DFT results

According to r2SCAN on r2SCAN+rVV10 geometries, a surface Cu atom (bonded to 9 Cu, and to N of the adsorbate; 0.1 Å above the adsorbate-free surface's top heavy atom) beside reacted N2O (split into N2 (on Cu) and O (on Cu)) on bare Cu(111) (coverage 1.14 per nm²) (remark: other products may be lower) has a Q_Bader of Cu (ground state) of 0.19 e and a Cu Bader charge (core-hole state, incl. hole charge) of 0.67 e.
At the DFT (PBEsol) level, a periodic (101) heterostructure of rutile-structured TiO2 and SiO2 (alternating slabs of 1 and 3 cation planes, no applied stress, P21, directions indexed on the ideal rutile cell) (remark: not checked against measurements; functionals disagree on how polar it is; the cell is polar, so this may be a frozen ferroelectric's response; undoped rutile TiO2 comes out much too soft) shows an ionic polarization P_ion (nominal charges) of 7.9 μC/cm².
According to hybrid DFT (HSE06), Ga on Al's site near the interface of amorphous Al2O3 on amorphous InGaZnO4 (5.1 Å into the amorphous Al2O3 from interface 1, at a site bonded to 5 O) (remark: one site in one model; shallow levels aren't counted) has a stable charge state across the a-InGaZnO4 band gap of 0.00 e.
According to RPBE//rev-vdW-DF2, the reaction Ru(chd)(CO)3* + O* → Ru(cyclo[CH2CHCHCHCHCH])(CO)3* + OH* on Ru(0001) (chd: 1,3-cyclohexadiene) (remark: this method puts whole depositions too far uphill) has a reaction energy for separately adsorbed reactants and products of 0.74 eV.
According to LAK on r2SCAN geometries, InP (F-43m) with Si on 6.25% of the In sites (1.2×10²¹ cm⁻³) (periodic array of neutral dopants, at the undoped r2SCAN+rVV10 lattice, no spin-orbit coupling) (remark: not checked against measurements; the sampled k-points may miss some valleys) has an E_F − E_C of 0.810 eV.
According to hybrid DFT (HSE06), near-interfacial V_O defect with one F atom added, a-HfO2 on a-In2O3 (d_int = 2.4 Å (in a-In2O3, from interface #1)) (remark: one site in one model; a lower structure may be missing; not checked against measurements) has a binding energy of F relative to a free F atom (positive if bound), Fermi level at the VBM of amorphous In2O3 of 2.40 eV, an E_bind of F (isolated-atom reference, positive = stable against loss of the atom), E_F at mid-gap of amorphous In2O3 of 3.41 eV and a binding energy E_b referenced to an isolated F atom, positive for a bound state, for the Fermi level at the conduction band minimum of amorphous In2O3 of 4.43 eV.
According to DD-r2SCAN + one-dimensional multiphonon theory with HSE06 coupling, Ru on Al's site in alpha-Al2O3 in R-3c (net spin 3 μB at charge +2 and 2 μB at charge +1) (remark: depends on where the coupling is taken; such values missed their lab check badly, and real capture can be far faster) has a direct NMP hole capture cross section, 300 K, charge state +1 of 7e-22 cm².
According to HSE06 on r2SCAN geometries, an O atom (bonded to 1 In, 1 Ga and 1 Zn; 3.32 Å from the defect) at an O vacancy holding one H (charge +1; as H on metal; the missing O was bonded to 1 In, 1 Ga and 1 Zn; nearest metals Ga at 1.8 Å, In at 2.1 Å, Zn at 2.4 Å, In at 3.2 Å and Zn at 3.3 Å) in amorphous mixed oxide of indium, gallium and zinc in the atomic proportions 4:2:3 (remark: such values missed their lab check; a learned potential made the glass) has a C_Q (e²qQ/h) of ¹⁷O of 2.55 MHz.
At the HSE06-D3(BJ)//r2SCAN+rVV10 level, the reaction PH3(g) → PH2* + H* (dissociative adsorption) at the two atoms of one dimer (bare Si and bare Si) on clean Si0.5Ge0.5(001)-2×1, strained to the lattice of Si (−2.0%) (2.36 nm² cell) (remark: not checked against measurements; one random arrangement of the alloy) shows a reactant adsorption energy (negative if bound) of -1.50 eV and a reaction energy relative to the separated reactants of -2.33 eV.
According to r2SCAN-D4//ωB97X-D3(BJ), gaseous ZrClBr (name: bromochlorozirconium) (remark: not checked against measurements) has an adiabatic ionisation potential (AIP) of 7.15 eV and a vertical electron affinity (VEA) of 1.26 eV.
At the PBEsol on rescaled r2SCAN geometries level, interstitial H (H_i) in IrAl in Pm-3m, No. 221 (P_H2 = 1 bar, solid solution only, compounds not considered) (remark: not checked against measurements; the real crystal is probably full of vacancies, unlike this ideal one) shows a log₁₀ c_eq (dissolved H atoms per host atom, T = 100 °C) of -22.4, a log₁₀ c_eq (dissolved H atoms per host atom, T = 400 °C) of -13.9 and a log₁₀ c_eq (dissolved H atoms per host atom, T = 800 °C) of -9.9.
According to RPBE + defect scattering theory, Co replacing Rh (Co_Rh) in RhSi in Pnma, No. 62 (remark: not checked against measurements; only the initial slope, as a whole at.% may add far less; it's magnetic in only some functionals) has an isotropic average of the dilute-limit defect resistivity per at.% of 3.12 μΩ cm per at.%.
At the DFT (r2SCAN) level, Cu replacing N (Cu_N) in Ta4N5 in I4/m, No. 87 (energetically preferred site among the inequivalent ones) shows a net Bader charge of copper of 0.04 e, a local magnetic moment on Cu of 0.0 Bohr magnetons, an Ω_rel of 2.6 Å^3, a minimum Cu-N distance of 2.26 Å and a minimum Cu-Ta distance of 2.62 Å.
According to r2SCAN+rVV10, AlMe2Cl adsorbed on AlN(10-10), with one NH2 on each top Al and one H on each top N (non-dissociative adsorption, θ = 1.08 nm⁻²) (remark: not checked against measurements; counts from the monomer, though the vapour can be largely dimers) has a binding energy to the surface (negative if bound) of -1.83 eV.
According to ωB97M-V with measured sublimation enthalpies and rev-vdW-DF2's formation energy of the solid, the net ALD reaction WCl5(g) + 9/2 SiH3CH3(g) → WSi2(s) + 9/2 CH3(g) + 27/4 H2(g) + 5/2 SiCl2(g) (remark: this method missed its lab check) has a reaction enthalpy at 298 K of 7.75 eV.
At the LAK on r2SCAN geometries level, an O atom (bonded to 3 In; 3.52 Å from the defect) at interstitial H (charge -1; as H on metal; nearest metals In at 1.9 Å, In at 2.0 Å, In at 2.7 Å, In at 2.9 Å and In at 3.4 Å) in amorphous In-Zn oxide (In:Zn = 5:1) (remark: such values missed their lab check; a learned potential made the glass; usually not the lowest form at this charge; includes a lasting rearrangement of the glass) shows a C_Q (e²qQ/h) of ¹⁷O of 3.16 MHz.
At the binary-encounter-Bethe (BEB) theory on Hartree-Fock orbitals with an ωB97M-V threshold level, gaseous Ti(OH)3 (name: trihydroxotitanium) (remark: not checked against measurements; Hartree-Fock's electronic state may differ from DFT's) shows a total ionisation cross section σ_ion for 50 eV electrons of 7.57 Å², a total ionisation cross section σ_ion for 70 eV electrons of 8.48 Å², a total ionisation cross section σ_ion for 100 eV electrons of 8.72 Å², a total ionisation cross section σ_ion for 200 eV electrons of 7.56 Å², a total ionisation cross section σ_ion for 500 eV electrons of 4.77 Å² and a total ionisation cross section σ_ion for 1000 eV electrons of 2.97 Å².
According to r2SCAN-D4/SMD//B3LYP-D4, the aqueous cleavage of the Si-O bond of Si(OSiH3)2(NH2)-OSiH3 (a cluster model of silicon oxynitride) by HF2⁻ (3 further explicit waters, etchant at 1 mol/L, associative path) (remark: this method missed its lab check; the change with temperature is unreliable; probably overstates the barrier, as another protonated group would leave first) has a log10 of the Eyring rate constant per bond (s⁻¹) at 80 °C and 1 M etchant of 2.9.
At the B2GP-PLYP-D3(BJ)//ωB97X-D3(BJ) level, the gas-phase ion-pair formation e⁻ + TiCl2(OMe)2 → TiCl(OMe)2⁺ + Cl⁻ + e⁻ (remark: not checked against measurements) shows a thermodynamic threshold energy at 0 K of 7.91 eV.
At the r2SCAN+rVV10 level, one Cr atom on unsupported monolayer h-BN with one missing N atom (adsorbed from above) shows a Cr Bader charge of 0.52 e, a Hirshfeld spin population of Cr, N↑ − N↓ of 2.78 Bohr magnetons, a total spin magnetic moment of 3 Bohr magnetons and a shortest Cr-B distance of 2.03 Å.
According to r2SCAN+rVV10, a surface Cl atom (bonded to Al of the adsorbate; 2.5 Å above the adsorbate-free surface's top heavy atom) beside reacted AlMe2Cl (split into CH3AlCl2 (with Cl from the slab, with no bond to the surface) and CH3 (on Si)) on Cl-terminated Si(100)-(2×1) (one Cl per dimer atom) (adsorbed at a surface density of 0.85 × 10¹⁴ per cm²) (remark: other products may be lower) has a length of the Cl-Al bond to the adsorbed species of 2.10 Å.
According to ωB97M-V/SMD//B3LYP-D4, the H3PO4-induced splitting of the Si–N bond in a water-solvated silicon nitride cluster (Si(NH2)2F-NHSiH3) (explicit solvation by 6 further H2O, 1 mol dm⁻³ etchant, by an associative mechanism) (remark: this method missed its lab check; the change with temperature is unreliable; probably overstates the barrier, as another protonated group would leave first; ωB97M-V's Si-N barriers are far below those from measured etch rates) has a free energy of activation ΔG_act (80 °C, max. rise from reactants or any prior minimum) of 31.5 kJ/mol, a log10 of the Eyring rate constant per bond (s⁻¹) at 80 °C and 1 M etchant of 8.2, a free energy of activation ΔG_act (160 °C, max. rise from reactants or any prior minimum) of 31.1 kJ/mol and a log10 of the Eyring rate constant per bond (s⁻¹) at 160 °C and 1 M etchant of 9.2.
According to r2SCAN+rVV10//rev-vdW-DF2, CHCHCHCHC(ads) → CHCCHCHC(ads) + H(ads) on the Ni(111) surface (remark: not checked against measurements) has a reaction energy for separately adsorbed reactants and products of -0.09 eV.
At the detailed balance with unit sticking on rev-vdW-DF2 level, cyclo[C(CCH2)CHCHCHCH] adsorbed on Ru/Si-terminated CsCl-type RuSi(110) (remark: this method missed its lab check on binding energies) shows a log10 k_des (s⁻¹) at 200 °C of -7.0, a log10 k_des (s⁻¹) at 300 °C of -2.3 and a log10 k_des (s⁻¹) at 400 °C of 1.0.
According to RPBE//rev-vdW-DF2, Ti(CH2)(CH3)Cp2 adsorbed on Si-terminated C54-TiSi2(111) (remark: the same calculation in rev-vdW-DF2 missed its lab check) has a ΔE_f (vs. Ti(s), CH4(g), H2(g)) of 13.66 eV.
According to r2SCAN-D4//ωB97X-D3(BJ), the gas-phase bond fission of WOS2 yielding WS2 + O (remark: not checked against measurements; a ground state's spin is unsure) has a BDE(0 K) of 6.64 eV.
According to hybrid DFT (HSE06), an O vacancy near the interface of orthorhombic Hf0.5Zr0.5O2(100) on amorphous SiO2 (4.5 Å into the orthorhombic Hf0.5Zr0.5O2 from interface 2, at a site bonded to 1 Hf + 2 Zr) (remark: one site in one model; this method missed its lab check) has an isotropic Zr-91 hyperfine coupling constant of the atom with the largest spin density, charge state +1 of -151.1 MHz.
According to scalar-relativistic r2SCAN, an isolated Ni⁰–W⁰ atom pair (lowest electronic state found, relative to the separated-atom limit) (remark: not checked against measurements; lacks spin-orbit coupling, which matters here) has an interatomic potential at 1 Å of 135.0 eV, an interatomic potential at 1.1 Å of 80.01 eV, an interatomic potential at 1.2 Å of 47.17 eV, an interatomic potential at 1.3 Å of 27.49 eV, an interatomic potential at 1.4 Å of 15.55 eV and an interatomic potential at 1.5 Å of 8.289 eV.
According to DFT (PBEsol), silicon at the coincidence-lattice interface of copper (111) with the nitrogen-terminated (0001) face of WC-type TaN (A = 0.66 nm² per solute, coincidence lattice of 4:3 surface meshes, azimuthal rotation 30°, TaN strained by -0.6% and -0.6%) (remark: not checked against measurements; an idealized interface, with no sites tried inside the TaN) has a segregation energy at the most stable site, relative to a substitutional site in bulk Cu (negative = favorable segregation) of -0.52 eV.
At the ωB97M(2)//PBE0-D3(BJ) level, the gas-phase reaction SiI3OCH(CH2N(CH3)2)(CH3) → SiIOCH(CH2N(CH3)2)(CH3) + I2 (remark: not checked against measurements) shows a 298 K enthalpy of reaction of 213.6 kJ/mol.
According to ωB97M-V//ωB97X-D3(BJ), gaseous GeCl4(NMe3) (name: tetrachloro(trimethylamine)germanium) has a cation relaxation energy, E(relaxed) − E(at neutral geometry), for a cation in loosely bound fragments of -2.68 eV and an adiabatic minus vertical energy of the anion (relaxed anion is a loose complex of fragments) of -1.20 eV.
According to HSE06 + Boltzmann transport with a constant mean free path, BaAlGeF in P4/nmm, No. 129 (r2SCAN lattice parameters and atomic positions) (remark: the same calculation in r2SCAN missed its lab check; it may really have a gap in this method; the mean Hall coefficient's sign depends on the scattering that is assumed; may not be converged; so anisotropic that a polycrystal's value can lie far from the mean; numerically unsure, as it hardly conducts in one direction) has an ordinary Hall coefficient R_0 at 295 K in a weak field parallel to a (negative for electron-like carriers) of 163 ×10⁻¹⁰ m³/C, an ordinary part of the weak-field Hall coefficient at 295 K for H//c (R_H < 0 if electron-like) of 21.8 ×10⁻¹⁰ m³/C and an ordinary Hall coefficient R_0 in the weak-field limit at 295 K, averaged over directions (negative for electron-like carriers) of 116 ×10⁻¹⁰ m³/C.